Simulation summary

Task: estimate the HSE06@PBE result for hexagonal BrCa2P (#187).
Answer: calculated Eg^dir 2.194 eV

Q: What does GGA-PBE give for orthorhombic AuNaSe (#67)?
A: The calculated Eg^dir is 2.135 eV.

Q: What does rev-vdW-DF2 give for K2SiO3 (C2/c) (on the lattice of K2CO3)?
A: The calculated Eg^dir is 2.742 eV.

Task: estimate the LDA result for tetragonal CdO2Sn (#99).
Answer: calculated Eg^dir 0.975 eV

Task: estimate the GGA-PBE result for HfSn3S8 (R-3m) (-0.5% uniaxial strain along [1-100]).
Answer: calculated Eg^dir 0.773 eV

Q: What does GGA-PBE give for monoclinic indium monoselenide?
A: The calculated Eg^dir is 1.002 eV.
When InSe (layered) is measured, the smallest direct gap is 1.42 eV (optical).

Task: estimate the LDA result for tetragonal Cl6KTeTl (#131) (at 3 GPa).
Answer: calculated Eg^dir 2.191 eV

Task: estimate the r²SCAN result for a 2D sheet of AlCl3 (aluminum chloride) (+2% biaxial strain in its plane).
Answer: calculated Eg^dir 6.347 eV